HSEsol predicts that TiSi3C4 in P-4m2 has a computed band gap of 1.86 eV.
PBE0@PBE predicts that ZrHfO4 in I41/a has a computed band gap of 6.99 eV.